compound	symmetry	functional	result
Ti2NbRu3	P4/mmm	r2SCAN	shear modulus G 101 GPa; modulus of elasticity in tension 265 GPa; Poisson ratio 0.31; density 9.17 g cm⁻³; bulk modulus −V(∂P/∂V) 238 GPa; Ranganathan–Ostoja-Starzewski anisotropy index 0.13
TcThI	R-3m	r2SCAN+rVV10	total magnetic moment per atom 0.00 μ_B/atom
LiTl2PaS4	P2/m	r2SCAN+rVV10	average partial charge on lithium by Bader partitioning 0.91 e; average partial charge on thallium by Bader partitioning 0.60 e; average partial charge on protactinium by Bader partitioning 2.31 e; average partial charge on sulfur by Bader partitioning -1.10 e
ULiIBr4	C2/m	r2SCAN+U	V/N 41.8 Å^3/atom